First-principles data

[DFT-r2SCAN] Zr2NbAl2 in P4/mbm: elastic constant (C11) = 200 GPa, elastic constant (C12) = 67.5 GPa, elastic constant (C13) = 89.1 GPa, elastic constant (C33) = 155 GPa, elastic constant (C44) = 102 GPa, elastic constant (C66) = 83.3 GPa
[DFT-r2SCAN] Cu₂PtCa₂ in Immm, No. 71: interband ε2 (0.5 eV) = 39, interband ε2 (0.75 eV) = 25, interband ε2 (1 eV) = 13, interband ε2 (1.25 eV) = 15, interband ε2 (1.5 eV) = 14, interband ε2 (2 eV) = 8.4